Simulation summary

Calculations on a neutral H interstitial in cubic Co3PdN [Pm-3m] (35-atom cell, from the pure elements) with PET-OMat-S (machine-learned potential) yield an E_f of 0.25 eV.

Calculations on a neutral As monovacancy in tetragonal In4PAsSb2 [I-42m] (32-atom cell, from the pure elements) with vdW-DF3-opt1 (remark: doubtful: it includes the strain energy of another functional's geometry) yield an E_f of 2.13 eV.

With GGA-PBEsol, we obtain for a neutral K monovacancy (site 2 of 2) in trigonal K3Ta2PbO9 [P-3m1] (30-atom cell, from the pure elements) an E_f of 4.78 eV.

Calculations on a neutral Al interstitial in CdAl4P4Se [R3m] (40-atom cell, from the pure elements) with SevenNet-l3i5+D3(BJ) (machine-learned potential) yield an E_f of 2.02 eV.

Calculations on a neutral Au monovacancy (site 2 of 4) in trigonal Au4AgCu2Sn5 [P3m1] (36-atom cell, from the pure elements) with optPBE-vdW (remark: doubtful: it includes the strain energy of another functional's geometry) yield an E_f of 0.18 eV.

Calculations on a neutral Ta monovacancy in tetragonal Ta2NbO6 [P4_2/mnm] (36-atom cell, from the pure elements) with GGA-PBEsol yield an E_f of 2.04 eV.

Calculations on a neutral Au monovacancy in orthorhombic PdAu2Ag5 [Pbam] (32-atom cell, from the pure elements) with PET-MAD-S 1.6 (machine-learned potential) yield an E_f of 1.18 eV.

With GGA-PBEsol, we obtain for a neutral Al monovacancy (next to 2 As and 2 P) in tetragonal In2Al3PAs4 [I-4m2] (30-atom cell, from the pure elements) an E_f of 4.24 eV.

Calculations on a neutral Te-on-Cd antisite defect (site 1 of 4) in rhombohedral Cd4Zn3SeTe6 [R3m] (42-atom cell, from the pure elements) with r2SCAN+D4 yield an E_f of 2.61 eV.

Calculations on a neutral O monovacancy (4-fold site) in monoclinic AgPd2AuO4 [P2/m] (24-atom cell, from the pure elements) with r2SCAN+rVV10 yield an E_f of 1.96 eV.

Calculations on a neutral Mn vacancy in TaMnRuGa [F-43m] (32-atom cell, from the pure elements) with r²SCAN (remark: doubtful) yield an E_f of -0.13 eV.

Calculations on a neutral Sb-on-In antisite defect in trigonal InAl3P2Sb2 [P3m1] (32-atom cell, from the pure elements) with HSE06 (remark: doubtful: it includes the strain energy of another functional's geometry) yield an E_f of 2.32 eV.

Calculations on a neutral Al vacancy (site 3 of 3) in CaCu6Al6 [C2/m] (26-atom cell, from the pure elements) with HSE06 (remark: doubtful: it includes the strain energy of another functional's geometry) yield an E_f of 1.87 eV.

With rev-vdW-DF2, we obtain for a neutral Se monovacancy (site 4 of 8) in trigonal Hf2ZrTiSe8 [P3m1] (36-atom cell, from the pure elements) an E_f of 3.73 eV.

Calculations on a neutral Ni-on-Ge antisite in SrNi2Ge [P63/mmc] (32-atom cell, from the pure elements) with BEEF-vdW (remark: doubtful: it includes the strain energy of another functional's geometry) yield an E_f of 1.29 eV.

Calculations on a neutral C interstitial in cubic NbIr7 [Fm-3m] (32-atom cell, Ir-rich) with GGA-PBEsol yield an E_f of 1.99 eV.